Within MVS, a 2D slab of ordered WSe$_{0.5}$Te$_{1.5}$ [Cm, monoclinic] (layer number N = 1) (remark: doubtful) is found to have an ionization energy of 4.91 eV. Within HSEsol, neutral iodine on the vanadium site ($\mathrm{I_{V}}$) in a sheet of MgVI$_4$ (supercell of 36 atoms) is found to have an ionization energy of 5.93 eV. The (11$\bar{2}$0) surface of LaTlSeTe [R3m, rhombohedral] (4.5 Å slab) was studied in DFT-HSE06, where its ionization energy equals 5.34 eV. The (010) surface of baddeleyite TiO$_2$ (9.7 Å slab) was studied in DFT (LDA), where its ionization energy equals 4.48 eV. Measurements on TiO2 (phase not stated) find an ionisation energy of 7.3 eV. Within DFT-PBEsol, the (11-20) surface of ScInSe2 [R-3m] (3.9 Å film) is found to have an ionization energy of 5.34 eV. The (010) surface of RbAgH$_2$Br$_4$ [I222, orthorhombic] (4.0 Å slab) was studied in r²SCAN+D3(BJ)-ATM, where its ionization energy equals 6.26 eV. Within DFT-HSE06, the (11$\bar{2}$0) surface of LaOH [R$\bar{3}$m, rhombohedral] (6.0 Å slab) is found to have an ionization energy of 4.36 eV. Within HISS, the (100) surface of LaAgOSe [P4/nmm] (4.1 Å film) is found to have an ionization energy of 5.22 eV. Within r²SCAN+D3(BJ)+SOC, a 2D slab of CdClI [P2$_1$/m, monoclinic] (3-layer slab) is found to have an ionization energy of 6.48 eV. The (010) surface of Cd2ZnS2Te [Cm] (4.1 Å film) was studied in HISS+SOC, where its ionization energy equals 6.62 eV. The (100) surface of Y$_2$VAsO$_8$ [I$\bar{4}$m2, tetragonal] (10.6 Å slab) was studied in DFT-r2SCAN, where its ionization energy equals 7.67 eV. Within HISS, the (010) surface of GaAl$_3$P$_2$Sb$_2$ [Cm, monoclinic] (8.2 Å slab) is found to have an ionization energy of 5.87 eV.